| Crystal | Space group | Case | Functional | Remark | Result |
|---|---|---|---|---|---|
| trigonal Zr$_{4}$TiNbN$_{6}$ | P3m1 | neutral N monovacancy (V$_{N}$) (site 5 of 6), 48-atom cell | HSE06 hybrid DFT | - | electronic density of states near the Fermi level (within about 0.4 eV) 0.306 states/eV per atom |
| orthorhombic Fe$_{9}$Al$_{2}$Ga | Immm | - | DFT (PBEsol) | - | electronic density of states near the Fermi level (within about 0.4 eV) 1.023 states/eV per atom; near-E$_{F}$ spin polarization -20.72 %; isotropic shear modulus μ (Hill approximation) 82.90 GPa; Young's modulus (Voigt–Reuss–Hill average) 217.7 GPa; frequency of the highest optical mode at Γ in the computed cell 379.0 cm^-1; maximum site-projected spin moment 2.375 μB |
| hexagonal Zr$_{3}$Nb$_{2}$Sn$_{3}$ | P6$_{3}$/mcm | neutral Nb monovacancy (V$_{Nb}$), 32-atom cell | HSE06 hybrid DFT | - | electronic density of states near the Fermi level (within about 0.4 eV) 0.506 states/eV per atom |
| trigonal Au$_{3}$Ag$_{7}$Sn | P3m1 | neutral Sn self-interstitial (Sn$_{i}$), 33-atom cell | HSE12 | - | electronic density of states near the Fermi level (within about 0.4 eV) 0.235 states/eV per atom |
| cubic ErPt$_{2}$ | Fd-3m | - | DFT (PBEsol) | not the ground state | electronic density of states near the Fermi level (within about 0.4 eV) 2.173 states/eV per atom; near-E$_{F}$ spin polarization -72.34 %; maximum site-projected spin moment 2.514 μB |
| ZrNi6Ge6 | P-31m | neutral Zr-on-Ge antisite (site 1 of 3), 39-atom cell | BEEF-vdW | - | electronic density of states near the Fermi level (within about 0.4 eV) 0.612 states/eV per atom |
| monoclinic HfTiNbSi$_{6}$ | Cm | - | optB88-vdW | - | electronic density of states near the Fermi level (within about 0.4 eV) 0.624 states/eV per atom |
| Nb3Ir | Pm-3n | Co substituting for Ir, 1 in 8 | LDA (VWN) | - | electronic density of states near the Fermi level (within about 0.4 eV) 0.828 states/eV per atom |
| cubic Fe$_{2}$Al$_{3}$Si | Fd-3m | As-for-Al substitution (As$_{Al}$), 1 in 12 | r2SCAN meta-GGA | - | electronic density of states near the Fermi level (within about 0.4 eV) 0.504 states/eV per atom |
| cubic Nb$_{11}$W$_{5}$ | Pm-3m | neutral interstitial C atom (C$_{i}$), 32-atom cell | r2SCAN-L | - | electronic density of states near the Fermi level (within about 0.4 eV) 0.904 states/eV per atom |
| rhombohedral Mg$_{3}$ZrCu$_{4}$ | R-3m | Sc-for-Zr substitution (Sc$_{Zr}$), 1 in 4 | HSE06 hybrid DFT | - | electronic density of states near the Fermi level (within about 0.4 eV) 0.362 states/eV per atom |
| Y2Co3AlGe4 | P-4m2 | - | optB88-vdW | - | electronic density of states near the Fermi level (within about 0.4 eV) 0.680 states/eV per atom; near-E$_{F}$ spin polarization -5.63 %; maximum site-projected spin moment 0.233 μB |